Calculated properties

Crystal	Symmetry	Case	Method	Remark	Result
ordered PtSn₀.₅Si₀.₅	P2₁/m	fixed Pt₂GaSi cell	r²SCAN	-	DOS within ~0.2 eV of E_F 0.276 states/eV per atom
Cr₇Ge	Pm3̄	-2% (111) biaxial strain	PET-OMat-S (machine-learned potential)	-	E(ε) − E(0) 10.79 meV atom⁻¹; avg. in-plane stress (+ = tension) -7.516 GPa
Mg14Si5O24	Pbam	-1% biaxial strain in the (001) plane	optB86b-vdW	-	calculated E_g 5.21 eV
KRbCd₂Co₂Cl₁₂	C2	-	r²SCAN	doubtful	m_e* 6.63 m₀
TaCoCu₂	Pmmn	-	PBEsol	-	formation energy per atom -0.07 eV/atom
ordered SrZn₁.₅Cd₂.₅	P4̄m2	-	r²SCAN	-	atomic volume 24.2 Å³ per atom
VReFe4	F-43m	-	SevenNet-0 (machine-learned potential)	-	atomic volume 11.2 Å³ per atom
BAl₃P₂As₂	Cmm2	-	PBEsol	-	m_e* 0.24 m₀
CaPS₃	R3̄	-	MS0	doubtful: it includes the strain energy of another functional's geometry	formation energy per atom -1.16 eV/atom
NaMoF₆	Fm3̄m	-	r²SCAN	-	formation energy per atom -2.83 eV/atom
Cd₂Hg₂SeTe₃	Ima2	-	TM	doubtful: it includes the strain energy of another functional's geometry	formation energy per atom -0.21 eV/atom
Y₃Ru₂Zn₄	C2/m	+3% (001) biaxial strain	HSE06	-	atomic volume 20.1 Å³ per atom